Computed values

Calculations on the band of the skeletal bend at Si bonded to two C, N and O (mixed with the Hf-O stretch of O bonded to Hf and Si; the higher in wavenumber of 2 such; one mode per cell) at the reacting site after the step O-H* + SiMe2(NMe2)2 → O-SiMe2(NMe2)* + HNMe2 on hydroxylated monoclinic HfO₂(1̄11) slab carrying 2.3 bridging and 2.3 terminal OH groups per square nanometer (1.3 nm² cell) with DFT-PBEsol (remark: not checked against measurements; the product may have lower forms; less sure, as it couples to atoms that were held; rough, from few k-points) yield an IR intensity per cell summed over both in-plane directions of 11 km/mol.
Calculations on Hf-site La in ordered Hf₀.₅Zr₀.₅O₂ (Pc) (polar orthorhombic phase, Hf and Zr in alternate (001) planes, charge +1, spin 1, about C1 symmetry, nucleus: O with 2 Hf at 2.14 to 2.20 Å, 1 Zr at 2.28 Å and 1 O at 2.31 Å, with the most spin) with PBEsol on HSE06 geometries (remark: a lower, rearranged state exists; the defect's images may have set the spin's place) yield an isotropic hyperfine parameter a for ¹⁷O of -15.4 MHz, an anisotropic ¹⁷O hyperfine coupling constant b (A∥ = a + 2b) of -36.4 MHz, a quadrupolar coupling constant χ of oxygen-17 of -6.56 MHz and a Voronoi atomic spin population ρ of 0.473 electrons.
Calculations on a Cl atom (in Cl4Si2; bonded to Si; Cl-Si 2.17 Å) of the adsorbed product of the step N-H* + N-Si(SiCl3)Cl2* → (N)2Si(SiCl3)Cl* + HCl (earlier: Si2Cl6 binds at N-H and loses Cl as HCl; SiCl3 = trichlorosilyl) on Si₃N₄(0001) (β phase, NH₂: 6.0 nm⁻², NH: 6.0 nm⁻²) (coverage 0.67 per nm²) with r2SCAN+rVV10 (remark: the product may have lower forms) yield a vertical distance above the highest heavy atom of the adsorbate-free surface of 3.4 Å.
With r2SCAN ΔSCF, we obtain for Y-site Sb in cubic yttria (charge +2, on the Y site with 6 O at 2.28 Å, atom: O with 1 Sb at 2.03 Å and 3 Y at 2.35 to 2.43 Å, 2.0 Å from the defect) (remark: such values missed their lab check) a change in oxygen 1s binding energy from its perfect-crystal value of 1.30 eV, an initial-state component of the oxygen 1s XPS chemical shift, referenced to the defect-free host of 1.36 eV and a final-state contribution to the O 1s core-level shift relative to the perfect crystal of -0.06 eV.
With r2SCAN-D4//ωB97X-D3(BJ), we obtain for the gas-phase Hf(CH₃O)₄ + AlH₃ ligand-exchange product complex before dissociation into HfH(CH₃O)₃ and AlH₂(CH₃O) (singlet) (remark: not checked against measurements) a ΔH(298 K) relative to separated reactants of -180.2 kJ/mol.
Calculations on CCHCHCCCHC(a) → CHCHCCCHC(a) + C(a) on the iridium (211) surface with harmonic transition-state theory on optB88-vdW//rev-vdW-DF2 (remark: the same calculation in rev-vdW-DF2 missed its lab check on barriers) yield a log10 of the forward rate constant in s⁻¹ at 200 °C of 0.7, a log10 of the forward rate constant in s⁻¹ at 300 °C of 2.9, a log10 of the forward rate constant in s⁻¹ at 400 °C of 4.4 and a log10 kb (s⁻¹ per site, unit coverages) at 300 °C of -0.4.
With rev-vdW-DF2, we obtain for the dissociation of adsorbed AlH(CH₃)₂ into adsorbed Al(CH₃)₂ and H on the Al/Rh-terminated RhAl(110) surface (remark: this method missed its lab check) an apparent activation barrier, referenced to the gas-phase reactant of -2.38 eV.
Calculations on acetylacetone (enol) adsorbed on Si0.5Ge0.5(100), with OH on each dimer's Si and H on its Ge, on alternate sides of the row (coverage 0.82 per nm², intact) with r2SCAN+rVV10 (remark: one random arrangement of the alloy; at best metastable, as a reacted form is lower in r2SCAN+rVV10) yield a shortest O-H···O hydrogen bond length, from surface H to acceptor O of 1.71 Å, a largest C-O bond length change upon adsorption of 0.013 Å and a largest change in C-C bond length on adsorption of -0.011 Å.
Calculations on an O atom (neighbours Zn at 2.00 Å (which has 3 O), In at 2.06 Å (5 O), In at 2.11 Å (5 O); 2.92 Å from the defect) at an O vacancy (charge 0; the missing O was bonded to 3 In and 1 Zn; nearest metals Zn at 1.8 Å, In at 1.9 Å, In at 2.1 Å, In at 2.2 Å and In at 3.6 Å) in amorphous In-Ga-Zn-O (In:Ga:Zn = 2:1:1) (1 eV broadening, energy scale calibrated to ZnO's measured peak) with LAK with a full core hole on r2SCAN geometries (remark: such values missed their lab check; a learned potential made the glass; includes a lasting rearrangement of the glass) yield an onset energy of the oxygen K-edge NEXAFS spectrum at the 0.25 Mb level of 530.83 eV, a centroid energy of the O K-edge absorption spectrum between 528 and 548 eV of 538.55 eV, an O K-edge XAS peak position (1st of 5 peaks) of 532.7 eV, an O K-edge XAS peak position (peak 2 of 5) of 535.0 eV, a hν at O K-edge XAS peak 3 of 5 of 537.9 eV and a photon energy of the 4th of 5 absorption maxima at the oxygen K edge of 541.7 eV.
Calculations on XeF₂ adsorbed on the bare (111) facet of Ni (coverage 1.20 per nm², reacted: split into Xe (unbound) and 2 × F (on Ni), 2 Xe-F bonds opened) with r2SCAN+rVV10 yield a dispersion component of the adsorption energy from the nonlocal correlation functional of -0.33 eV.
Calculations on pyridine adsorbed on bare Cu(111) (0.88 nm² cell) with r2SCAN+rVV10 yield a ΔE_ads for the molecularly adsorbed state (negative = stable) of -0.98 eV.
Calculations on the reaction Rh(acac)(cod)* → Rh(cyclo[CH2CH2CHCHCH2CHCHCH])(acac)* + H* on Rh(111) precovered with 10.2 H per nm² (1.57 nm² cell, acac: acetylacetonate, cod: 1,5-cyclooctadiene) with optB88-vdW//rev-vdW-DF2 (remark: the same calculation in rev-vdW-DF2 missed its lab check on clean surfaces' barriers) yield a forward barrier Ea,fwd, referenced to the adsorbed reactant of 1.05 eV.
With hybrid DFT (HSE06), we obtain for interstitial O in amorphous In-Ga-Zn oxide (In:Ga:Zn = 1:3:2) (at a site where it rests at charge 0 as a peroxide ion, with O bonded to Ga at 1.88 Å, Zn at 2.08 Å, and O bonded to Ga at 1.84 Å) (remark: a learned potential made the glass; not checked against measurements, and a related check on crystals missed; the RPA puts such levels lower in energy; one site in one model) a (0/−2) charge transition level below the CBM of 1.31 eV.
With ωB97M(2)//PBE0-D3(BJ), we obtain for the gas-phase reaction MoHCl3(PMe3)2 → MoCl2(PMe3)2 + HCl (remark: not checked against measurements; a ground state's spin is unsure) a ΔH_rxn at 298 K of 161.1 kJ/mol.
With rev-vdW-DF2 with HSE06 band edges, we obtain for the Cl interstitial in tungsten(VI) oxide (WO₃) (P2₁/c) (with the pure elements as reservoirs) (remark: a lower state may be missing; not checked against measurements) a formation energy with the Fermi level at midgap of 1.49 eV and a thermodynamically stable charge state at EF = E_VBM + Eg/2 of 1 e.
Calculations on LiPdH (P4/mmm) with RPBE + Boltzmann transport with electron-phonon scattering (remark: the same calculation in r2SCAN missed its lab check; the phonons aren't converged) yield a ρa(295 K), phonon-limited of 17.3 μΩ-cm, a c-axis phonon-limited resistivity at 295 K of 10.4 μΩ-cm, a resistivity due to phonon scattering at T = 295 K (1/σ_avg, with σ averaged over directions) of 14.2 μΩ-cm and a carrier mean free path of the electrons at 295 K, as the ρλ product over the electron-phonon resistivity of 10.9 nm.
Calculations on the gas-phase ion-pair formation e⁻ + CF3CH2I → CF3CH2⁺ (rearranged) + I⁻ + e⁻ (parent molecule: 1,1,1-trifluoro-2-iodoethane) with CCSD(T)//ωB97X-D3(BJ) (remark: not checked against measurements) yield a thermochemical threshold at 0 K of 8.38 eV.
Calculations on EtSH adsorbed on bare Ru(0001) (coverage 0.99 per nm², intact) with r2SCAN+rVV10 (remark: at best metastable, as a reacted form is lower in r2SCAN+rVV10) yield a shortest S(adsorbate)-Ru(surface) bond length of 2.30 Å, a largest S-H bond length change upon adsorption of 0.020 Å and a largest S-C bond length change upon adsorption of 0.016 Å.
With HSE06+rVV10 on r2SCAN+rVV10 geometries, we obtain for one Li atom on free-standing monolayer 1H-MoTe2 with one Te vacancy in the upper face (where it lands from above, in a periodic sheet of 62 atoms) a HOMO energy relative to the vacuum level on the atom's side of -5.04 eV and an energy of the lowest unoccupied state referenced to the atom-side vacuum level of -3.91 eV.
With PBE0-D3(BJ), we obtain for gaseous SbH2(NiPr2) a minimum Sb-H distance from the central atom to a ligand of 1.714 Å, an upper end of the range of central Sb to ligand H distances of 1.728 Å, a Sb-N bond length (central atom to ligand) of 2.025 Å, an IAO charge on the central Sb of 0.56 e and a Bader charge of the central Sb atom of 1.21 e.
Calculations on tantalum pentabromide (TaBr₅) (Pnma) with rev-vdW-DF2 (remark: not checked against measurements) yield a harmonic formation enthalpy at 298 K relative to solid Ta and gaseous Br₂ at 1 bar of -1.164 eV atom⁻¹.
With ωB97M-V//r2SCAN+rVV10, we obtain for (cyclopentadienyl)tris(dimethylamido)hafnium adsorbed on a full inhibitor layer of butyl(dimethylamino)dimethylsilane (bound by SiMe2(nBu)(NMe2) + H* → SiC6H15* + C2H7N; 2.1 per nm²), less one molecule per cell, on amorphous SiO₂ with 4.1 OH/nm² (1.45 nm² cell) (remark: not checked against measurements; one patch of a glass that a learned potential made; the slab has a lower form) a ΔE_ads for the molecularly adsorbed state (negative = stable) of -1.08 eV.
Calculations on the band of the symmetric Mo-F stretch of F bonded to Mo (mixed with the bend of OH bonded to two Al; one mode per cell) at the reacting site after the step O-H* + O-MoF5* → (O)2MoF4* + HF (earlier: MoF6 binds at O-H and loses F as HF) on hydroxyl-terminated α-Al₂O₃(0001) (15.3 μ-OH/nm²) (1.4 nm² cell) with rev-vdW-DF2 (remark: such values missed their lab check in r2SCAN+rVV10; the product may have lower forms; less sure, as it couples to atoms that were held) yield an ω_harm of 603 cm⁻¹.
With DFT (r2SCAN), we obtain for an In atom (bonded to 5 O; 2.67 Å from the defect) at interstitial H (charge +1; as a hydroxyl; nearest metals Zn at 2.2 Å, In at 2.5 Å, In at 2.6 Å, Ga at 2.6 Å and In at 2.7 Å) in am-InGaZnO₄ (remark: not checked against measurements; a learned potential made the glass; without the cell's charged background, about 0.2 eV higher per unit of positive charge; with the core hole its sign may differ) an initial-state In 1s core-level shift (CLS) from the mean In binding energy in the defect-free film of 0.30 eV and an initial-state In 1s core-level shift (CLS) from the same atom's binding energy in the pristine structure of 0.23 eV.